Calculated properties

1. interstitial O near the interface of orthorhombic Hf0.5Zr0.5O2(100) on amorphous SiO2, 0.4 Å into the orthorhombic Hf0.5Zr0.5O2 from interface 2, bonded to 1 Hf + 1 Si + 1 Zr at charge +2, bonded to 1 Hf + 1 Si + 1 Zr at charge -2: r²SCAN (remark: one site in one model; its rebonding leaves an atom further out short of a bond; the defect moves or rebonds away from this site; its depth differs with its charge; the same calculation in HSE06 missed its lab check) effective correlation energy U_eff at charge state +1 0.33 eV
2. interstitial O near the interface of amorphous HfO2 on amorphous Al2O3, 3.2 Å into the amorphous HfO2 from interface 2, bonded to 1 Al + 1 Hf + 1 O at charge +2, bonded to 1 Al + 2 Hf at charge -2: HISS (remark: one site in one model; its depth differs with its charge; the same calculation in HSE06 missed its lab check) effective correlation energy U_eff at charge state -1 -1.06 eV
3. interstitial O atom in the vicinity of the a-ZrO2/a-Al2O3 interface, at a depth of 4.9 Å in amorphous Al2O3 from interface 1, bonded to 2 Al + 1 O for q = +2 and to 4 Al for q = -2: HSE06 (remark: one site in one model; includes a wider rearrangement of the stack; not converged with the cell's size; this method missed its lab check) effective correlation energy U_eff at charge state 0 1.20 eV, effective correlation energy U_eff at charge state -1 -0.57 eV
4. H_i in the interface region of Al2O3 on In-terminated InP(001), 0.3 Å into the InP from interface 2, the lower cation-terminated (001) face of InP against Al2O3, bonded to 1 O at charge +1, bonded to 1 O at charge -1: r²SCAN (remark: one site in one model; includes a wider rearrangement of the stack; the H stays a proton, with its electrons on the stack's own atoms; not converged with the cell's size; the same calculation in HSE06 missed its lab check) effective correlation energy U_eff at charge state 0 0.21 eV
5. a Ga vacancy near the interface of pseudomorphic In0.5Ga0.5As on InP(001), 2.3 Å into the In0.5Ga0.5As from interface 1, at a site bonded to 4 As: TASK (remark: one site in one model; the defect moves or rebonds away from this site; not converged with the cell's size; the same calculation in HSE06 missed its lab check) effective correlation energy U_eff at charge state +2 -0.60 eV, effective correlation energy U_eff at charge state +1 1.19 eV, effective correlation energy U_eff at charge state 0 0.20 eV, effective correlation energy U_eff at charge state -1 -1.00 eV, effective correlation energy U_eff at charge state -2 0.78 eV
6. •Ge≡Ge3 defect near the SiO2/Ge(001) interface, z = 1.0 Å into Ge, with z = 0 at interface 2: HSE06 (remark: one site in one model; this method failed its lab check on Si and SiC) effective correlation energy U_eff at charge state 0 0.38 eV
7. O vacancy near an interface of the ZrO2/SiO2/Si(001) stack, interface 3, second contact of SiO2 with ZrO2, 0.8 Å into a-SiO2, Si/Zr coordination 1/2: HSE06 (remark: one site in one model; a nearby site is lower; a lower state of another sort isn't counted; not converged with the cell's size; this method missed its lab check) effective correlation energy U_eff at charge state +1 -0.09 eV
8. regular Si atom (as a self-trapping site) near the interface of monoclinic HfO2(001) on amorphous SiO2, 0.6 Å deep in the a-SiO2 layer measured from interface 1, bonded to 4 O: TASK (remark: one site in one model; the carrier is trapped on other atoms nearby; involves a charge at which the stack's own anions bond to each other; the same calculation in HSE06 missed its lab check) effective correlation energy U_eff at charge state +1 -0.07 eV
9. N vacancy near the interface of SiO2 on Si3N4 (model 2), 2.2 Å deep in the a-Si3N4 layer measured from interface 2, bonded to 3 Si: TASK (remark: one site in one model; the defect moves or rebonds away from this site; the same calculation in HSE06 missed its lab check) effective correlation energy U_eff at charge state -2 -1.13 eV
10. near-interfacial oxygen vacancy in the SiO2/Si(111) system, 0.6 Å deep in the a-SiO2 layer measured from interface 1, bonded to 2 Si: TASK (remark: one site in one model; the same calculation in HSE06 missed its lab check) effective correlation energy U_eff at charge state +1 -0.69 eV
11. C_i near SiO2 on polar-face 4H-SiC (model 3), 3.6 Å into the 4H-SiC from interface 2, the C face, (000-1), of 4H-SiC against SiO2, bonded to 1 C + 3 Si at charge +2, bonded to 1 C + 3 Si at charge -2: TASK (remark: one site in one model; includes a wider rearrangement of the stack; its depth differs with its charge; the same calculation in HSE06 missed its lab check) effective correlation energy U_eff at charge state 0 0.25 eV
12. an O vacancy near the interface of GeO2 on Ge(111), 0.6 Å into the amorphous GeO2 from interface 1, at a site bonded to 2 Ge: TASK (remark: one site in one model; the same calculation in HSE06 missed its lab check) effective correlation energy U_eff at charge state 0 2.57 eV, effective correlation energy U_eff at charge state -1 0.07 eV
13. near-interfacial oxygen vacancy in the HfO2/Ge(001) system, 0.2 Å into the amorphous HfO2 from interface 2, the lower (001) face of Ge against HfO2, at a site bonded to 2 Ge + 1 Hf: TASK (remark: one site in one model; includes a wider rearrangement of the stack; the same calculation in HSE06 missed its lab check) effective correlation energy U_eff at charge state -1 -1.02 eV
14. a Ga vacancy near the interface of Al2O3 on As-terminated In0.5Ga0.5As(001), 8.3 Å into the In0.5Ga0.5As from interface 1, the upper As-terminated (001) face of In0.5Ga0.5As against Al2O3, at a site bonded to 4 As: HSE06 (remark: one site in one model; the defect moves or rebonds away from this site; not converged with the cell's size; a broken-symmetry spin state; this method missed its lab check) effective correlation energy U_eff at charge state 0 -0.13 eV, effective correlation energy U_eff at charge state -1 -0.60 eV
15. a Si vacancy near the interface of SiO2 on relaxed Si0.25Ge0.75(001), 8.0 Å into the Si0.25Ge0.75 from interface 1, at a site bonded to 3 Ge + 1 Si: r²SCAN (remark: one site in one model; includes a wider rearrangement of the stack; the carrier is trapped on other atoms nearby; not converged with the cell's size; the same calculation in HSE06 missed its lab check) effective correlation energy U_eff at charge state +1 0.35 eV, effective correlation energy U_eff at charge state 0 0.28 eV
16. interstitial Ge defect in the near-interface region of a HfO2/SiO2/Si0.75Ge0.25(001) stack with the Si0.75Ge0.25 strained to match Si, 2.3 Å into the amorphous SiO2 from interface 4, the lower (001) face of Si0.75Ge0.25 against SiO2, bonded to 3 O at charge +2, bonded to 1 H + 1 O + 1 Si at charge 0: HSE06 (remark: one site in one model; the defect moves or rebonds away from this site; this method missed its lab check) effective correlation energy U_eff at charge state +1 -0.69 eV
17. interstitial H near the pseudomorphic Al0.25Ga0.75As/GaAs(001) interface, interface 2, 7.0 Å into the GaAs, charge-dependent bonding: 1 As + 1 Ga (q = +1), 1 Ga (q = -1): HISS (remark: one site in one model; its depth differs with its charge; the same calculation in HSE06 missed its lab check) effective correlation energy U_eff at charge state 0 -0.81 eV
18. oxygen interstitial (O_i) in amorphous Ga-Zn oxide with Ga:Zn = 2:1, at a site where it rests at charge 0 as a peroxide ion, with O bonded to Ga at 1.89 Å, Ga at 2.00 Å, Zn at 2.45 Å, and O bonded to Zn at 1.97 Å, Ga at 2.07 Å: r²SCAN (remark: a learned potential made the glass; not checked against measurements, and a related check on crystals missed; a single hole may be bound too weakly; one site in one model) effective U parameter (correlation energy) -0.30 eV
19. substitutional In on an Hf site near the amorphous HfO2/amorphous In2O3 interface, 1.3 Å deep in the a-HfO2 layer measured from interface 1, bonded to 6 O: TASK (remark: one site in one model; involves a charge at which the stack's own anions bond to each other; not converged with the cell's size; the same calculation in HSE06 missed its lab check) effective correlation energy U_eff at charge state 0 -0.54 eV
20. vacant Ga site near the interface of pseudomorphic Al0.25Ga0.75N on GaN(0001), 6.1 Å into Al0.25Ga0.75N from interface 2, the N-polarity (000-1) surface of GaN adjoining Al0.25Ga0.75N, 4 N first neighbours: HISS (remark: one site in one model; the defect moves or rebonds away from this site; includes a wider rearrangement of the stack; not converged with the cell's size; the same calculation in HSE06 missed its lab check) effective correlation energy U_eff at charge state +3 0.88 eV
21. nitrogen on the oxygen site near the interface of SiO2 on polar-face GaN, 1.3 Å into amorphous SiO2 from interface 1 (Ga face, (0001), of GaN), site bonded to 1 Ga + 1 Si: r²SCAN (remark: one site in one model; includes a wider rearrangement of the stack; not converged with the cell's size; the same calculation in HSE06 missed its lab check) effective correlation energy U_eff at charge state +2 -0.76 eV
22. substitutional N on an O site near the amorphous Al2O3/amorphous InGa3Zn2O8 interface, 2.5 Å deep in the a-InGa3Zn2O8 layer measured from interface 1, bonded to 2 Ga and 2 Zn: TASK (remark: one site in one model; includes a wider rearrangement of the stack; the same calculation in HSE06 missed its lab check) effective correlation energy U_eff at charge state 0 0.10 eV
23. As on Ga's site near the interface of Al2O3 on As-terminated GaAs(001), 2.5 Å into the GaAs from interface 2, the lower As-terminated (001) face of GaAs against Al2O3, at a site bonded to 4 As: r²SCAN (remark: one site in one model; the same calculation in HSE06 missed its lab check) effective correlation energy U_eff at charge state +1 0.06 eV
24. S_O near the interface of monolayer MoS2 capped with amorphous HfO2, 1.4 Å deep in the a-HfO2 layer measured from interface 2, bonded to 3 Hf: HSE06+D3(BJ) (remark: one site in one model; a nearby site is lower; a lower state of another sort isn't counted; includes a wider rearrangement of the stack; this method missed its lab check) effective correlation energy U_eff at charge state +2 2.39 eV
25. O vacancy near an interface of the Hf0.5Zr0.5O2/SiO2/Si(001) stack, 0.1 Å into the amorphous SiO2 from interface 2, the first interface of SiO2 with Hf0.5Zr0.5O2, at a site bonded to 1 Hf + 1 Si + 1 Zr: HSE06 (remark: one site in one model; not converged with the cell's size; this method missed its lab check) effective correlation energy U_eff at charge state +1 0.03 eV
26. substitutional N on an O site near the amorphous Al2O3/amorphous InGaZnO4 interface, a-InGaZnO4 side, 0.6 Å from interface 2, local coordination 1 Al + 1 Ga + 1 In: r²SCAN (remark: one site in one model; includes a wider rearrangement of the stack; not converged with the cell's size; an unsure charge correction; its depth differs with its charge; the same calculation in HSE06 missed its lab check) effective correlation energy U_eff at charge state +4 0.68 eV, effective correlation energy U_eff at charge state +3 -0.84 eV